PBEsol run on orthorhombic barium monogermanide (space group Cmcm) (remark: doubtful) finished: electron-phonon resistivity at 300 K = 67.4 μΩ·cm
LDA run on rock-salt ZrC (space group Fm-3m) finished: DOS near E_F (about ±0.2 eV) = 0.152 states/eV per atom, Fermi-surface average of v_F = 5.637 10⁵ m/s
LDA run on LiBGeO4 (space group I-4), at 3 GPa finished: calculated min. direct gap = 5.040 eV
PBEsol run on NiCuAl2 (space group P4/mmm) finished: DOS near E_F (about ±0.2 eV) = 0.223 states/eV per atom, Fermi-surface average of v_F = 9.280 10⁵ m/s, G_VRH = 69.00 GPa, Young's modulus (Voigt–Reuss–Hill average) = 179.9 GPa, elastic stiffness constant C11 = 200.4 GPa, elastic stiffness constant C12 = 129.6 GPa